Calculated properties

[r2SCAN+rVV10 with dielectric-dependent hybrid r2SCAN band edges] F-43m AlP(110) on an I-42d CuGaSe2(110) substrate (remark: this method missed its lab check): conduction band offset ΔEc (positive if lower in CuGaSe2) = 0.31 eV
[r2SCAN+rVV10 with dielectric-dependent hybrid r2SCAN band edges] F-43m CdSe(110) on a F-43m InP(110) substrate (remark: this method missed its lab check): conduction band offset ΔEc (positive if lower in InP) = -0.40 eV
[r2SCAN+rVV10 with dielectric-dependent hybrid r2SCAN band edges] F-43m AlSb(100) on a F-43m ZnTe(100) substrate, coincidence cell 2 (remark: this method missed its lab check): conduction band offset ΔEc (positive if lower in ZnTe) = -0.47 eV
[r2SCAN+rVV10 with HSE06 band edges] Pa-3 PtAs2(110) on an I-42d CuInSe2(110) substrate: conduction band offset ΔEc (positive if lower in CuInSe2) = 0.15 eV
[r2SCAN+rVV10 with HSE06 band edges] F-43m GaN(100) on a Fm-3m PbPo(100) substrate: conduction band offset ΔEc (positive if lower in PbPo) = 0.93 eV
[r2SCAN+rVV10 with dielectric-dependent hybrid r2SCAN band edges] F-43m GaSb(100) on F-43m AlSb(100), fit 2 (remark: this method missed its lab check): conduction band offset ΔEc (positive if lower in AlSb) = -0.56 eV; vs observed: the interface of GaSb with AlSb: conduction band offset 0.49 eV (AlSb's edge is the higher)
[r2SCAN+rVV10] F-43m InP(110) on F-43m InAs(110) (remark: this method missed its lab check): conduction band offset ΔEc (positive if lower in InAs) = 0.65 eV; vs observed: the interface of InP with InAs: conduction band offset 0.5 eV (InP's edge is the higher)
[DFT-HSE06] F-43m GaSb(110) on a F-43m InAs(110) substrate (remark: this method missed its lab check): conduction band offset ΔEc (positive if lower in InAs) = 0.97 eV; vs observed: the interface of InAs with GaSb: conduction band offset 0.88 eV (GaSb's edge is the higher, 300 K)
[r2SCAN+rVV10 with dielectric-dependent hybrid r2SCAN band edges] Pna2_1 ZnGeN2(100) on a P6_3mc GaN(10-10) substrate (remark: this method missed its lab check): conduction band offset ΔEc (positive if lower in GaN) = -0.01 eV
[r2SCAN+rVV10] I-42d CuGaSe2(110) on a F-43m GaP(110) substrate (remark: this method missed its lab check): conduction band offset ΔEc (positive if lower in GaP) = -0.74 eV
[r2SCAN+rVV10] F-43m AlSb(110) on a F-43m InAs(110) substrate (remark: this method missed its lab check): conduction band offset ΔEc (positive if lower in InAs) = 1.52 eV; vs observed: the interface of AlSb with InAs: conduction band offset 1.35 eV (AlSb's edge is the higher, InAs Gamma minimum to AlSb X minima)
[r2SCAN+rVV10 with dielectric-dependent hybrid r2SCAN band edges] F-43m InP(110) on a F-43m ZnTe(110) substrate (remark: this method missed its lab check): conduction band offset ΔEc (positive if lower in ZnTe) = -1.07 eV
[r2SCAN+rVV10 with HSE06 band edges] F-43m GaP(110) on a F-43m ZnSe(110) substrate (remark: this method missed its lab check): conduction band offset ΔEc (positive if lower in ZnSe) = 0.27 eV
[r2SCAN+rVV10 with dielectric-dependent hybrid r2SCAN band edges] I-42d CuGaSe2(110) on F-43m GaAs(110) (remark: this method missed its lab check): conduction band offset ΔEc (positive if lower in GaAs) = -0.18 eV
[r2SCAN+rVV10] I-42d CuAlSe2(110) on a F-43m AlAs(110) substrate (remark: this method missed its lab check): conduction band offset ΔEc (positive if lower in AlAs) = 0.06 eV
[r2SCAN+rVV10] F-43m BeTe(110) on an I-42d CuInS2(110) substrate (remark: this method missed its lab check): conduction band offset ΔEc (positive if lower in CuInS2) = 1.87 eV
[r2SCAN+rVV10 with HSE06 band edges] F-43m AlP(110) on a F-43m GaP(110) substrate (remark: this method missed its lab check): conduction band offset ΔEc (positive if lower in GaP) = -0.61 eV
[r2SCAN+rVV10] Fd-3m Ge(110) on a F-43m BeTe(110) substrate (remark: this method missed its lab check): conduction band offset ΔEc (positive if lower in BeTe) = -0.75 eV
[r2SCAN+rVV10 with HSE06 band edges] I-42d CuInS2(110) on a F-43m GaAs(110) substrate (remark: this method missed its lab check): conduction band offset ΔEc (positive if lower in GaAs) = -0.66 eV
[r2SCAN+rVV10 with HSE06 band edges] F-43m CdS(110) on an I-42d CuAlTe2(110) substrate (remark: this method missed its lab check): conduction band offset ΔEc (positive if lower in CuAlTe2) = -1.42 eV
[DFT-HSE06] F-43m CdSe(100) on a F-43m InAs(100) substrate, coincidence cell 3 (remark: this method missed its lab check): conduction band offset ΔEc (positive if lower in InAs) = 0.52 eV
[r2SCAN+rVV10] F-43m GaP(110) on F-43m BeTe(110) (remark: this method missed its lab check): conduction band offset ΔEc (positive if lower in BeTe) = -0.61 eV
[DFT-HSE06] Fm-3m MgO(100) on a P4_2/mnm TiO2(100) substrate (remark: this method missed its lab check): conduction band offset ΔEc (positive if lower in TiO2) = 3.03 eV
[r2SCAN+rVV10 with dielectric-dependent hybrid r2SCAN band edges] F-43m BP(110) on F-43m SiC(110) (remark: this method missed its lab check): conduction band offset ΔEc (positive if lower in SiC) = 1.09 eV
[r2SCAN+rVV10] I-42d CuAlTe2(110) on a F-43m CdSe(110) substrate (remark: this method missed its lab check): conduction band offset ΔEc (positive if lower in CdSe) = 1.78 eV
[DFT-HSE06] F-43m InAs(110) on an I-42d CuAlTe2(110) substrate (remark: this method missed its lab check): conduction band offset ΔEc (positive if lower in CuAlTe2) = -1.86 eV
[r2SCAN+rVV10] F-43m AlSb(110) on a F-43m InP(110) substrate (remark: this method missed its lab check): conduction band offset ΔEc (positive if lower in InP) = 0.95 eV
[r2SCAN+rVV10 with HSE06 band edges] F-43m BeTe(110) on a F-43m GaAs(110) substrate (remark: this method missed its lab check): conduction band offset ΔEc (positive if lower in GaAs) = 0.72 eV
[DFT-HSE06] I-42d CuAlSe2(110) on I-42d CuInS2(110), fit 2 (remark: this method missed its lab check): conduction band offset ΔEc (positive if lower in CuInS2) = 1.17 eV
[r2SCAN+rVV10 with HSE06 band edges] F-43m GaAs(100) on a F-43m ZnSe(100) substrate, coincidence cell 2 (remark: this method missed its lab check): conduction band offset ΔEc (positive if lower in ZnSe) = -0.42 eV; vs observed: the interface of GaAs with ZnSe: conduction band offset 150 meV (ZnSe's edge is the higher, film, MBE ZnSe on n-type GaAs; varies with growth conditions, tunable pump photoreflectance)
[r2SCAN+rVV10 with HSE06 band edges] I-42d CuGaSe2(110) on a F-43m AlAs(110) substrate (remark: this method missed its lab check): conduction band offset ΔEc (positive if lower in AlAs) = -0.42 eV
[r2SCAN+rVV10 with dielectric-dependent hybrid r2SCAN band edges] F-43m BeTe(110) on a F-43m InP(110) substrate (remark: this method missed its lab check): conduction band offset ΔEc (positive if lower in InP) = 1.15 eV